Formula; Symmetry; System; Method; Remark; Result
Sr6MgAg; #139; (100)-oriented surface, 11.4 Å film; BLYP; doubtful; density of electronic states g(E) within roughly 0.2 eV on either side of the Fermi level 0.921 states/eV per atom
NbOBr3 (niobium oxytribromide); #113; neutral Br monovacancy (V_Br) (1-fold site), 40-atom cell, from the pure elements; PET-OMat-S+D3(BJ) (machine-learned potential); -; E_form 2.04 eV
Fe5Ni4Ir2Ga; P1; -; HSE06; -; net magnetic moment μ 1.58 μB per atom
BaPdGeSi2; #107; neutral Pd-on-Si antisite (Pd_Si), 45-atom cell, from the pure elements; r2SCAN; -; E_form -0.11 eV
Sb2SnSe5; #1; -; HSE06+D3; -; "length of lattice vector a 6.742 Å; b-axis length 6.916 Å; c-axis length 7.176 Å; density 4.521 g cm⁻³; mean NN distance 2.552 Å; average distance d_avg from Se to the 2 nearest atoms 2.572 Å"
Li2PbSnS2Se2; C2; neutral S vacancy, 32-atom cell, from the pure elements; HSE06; doubtful: it includes the strain energy of another functional's geometry; E_form 1.46 eV
LaAgSeTe; #166; Bi incorporated on the Se sublattice (Bi_Se), 1 in 8; Hartree-Fock; -; "net spin magnetic moment per cell 1 μB; largest local spin magnetic moment μ_spin 0.388 μB"
Ga6As5Sb; Cm; -; r2SCAN; -; volume 24.0 Å3/atom
ZrMnGe2; #129; (101)-oriented surface, 10.4 Å film; HISS; -; "density of electronic states g(E) within roughly 0.2 eV on either side of the Fermi level 0.306 states/eV per atom; spin polarisation of the electronic states near the Fermi level 23.63 %; largest local spin magnetic moment μ_spin 4.320 μB"
Sr3Pd4Bi2Sb2; #164; neutral Pd monovacancy (V_Pd) (3-fold site), 44-atom cell; r2SCAN; -; density of electronic states g(E) within roughly 0.4 eV on either side of the Fermi level 0.326 states/eV per atom
In6GaP7; Imm2; neutral P vacancy (site 1 of 4), 28-atom cell; PBEsol; doubtful; computed largest energy gap near the Fermi level 0.300 eV
Mg2La8In; #12; -; r2SCAN+SOC; -; density of electronic states g(E) within roughly 0.4 eV on either side of the Fermi level 1.076 states/eV per atom
Sc4Ir2Au; #166; Mg incorporated on the Sc sublattice (Mg_Sc) (11-fold site), 1 in 16; r2SCAN-L; -; density of electronic states g(E) within roughly 0.4 eV on either side of the Fermi level 0.573 states/eV per atom
Cu2BiO4; #15; Sb incorporated on the Bi sublattice (Sb_Bi), 1 in 4; vdW-DF-cx; doubtful: it includes the strain energy of another functional's geometry; substitutional energy 0.47 eV
Pt4CuSn; #12; (100)-oriented surface, 4.4 Å film; r2SCAN; -; electron work function 5.13 eV
As2SSe2; #166; two-dimensional crystal, 1 layer; HSEsol; -; valence band maximum below the vacuum level 5.64 eV